Formula  Symmetry  Case  Theory  Nearest-neighbor Na-Te distance (charge state +1) [Å]  Na off-site displacement, q = +1 [Å]  Nearest-neighbor Na-Te distance (charge state -1) [Å]  Na off-site displacement, q = -1 [Å]
zinc-blende CdTe  F-43m  Na on Cd's site  DD-RSH-CAM  2.81  0.98  2.87  0.19